Simulation summary

With r2SCAN, we obtain for the neutral cobalt vacancy (11-fold site) in CaCo6Sb4 in P-6m2 (33-atom cell) a mean outward NN displacement Δr around the defect of -0.005 Å and a greatest distance moved by any host atom of 0.134 Å.

Calculations on a neutral N vacancy in TiMoN in P4/nmm (24-atom cell) with r2SCAN yield a mean outward NN displacement Δr around the defect of 0.035 Å and a greatest distance moved by any host atom of 0.161 Å.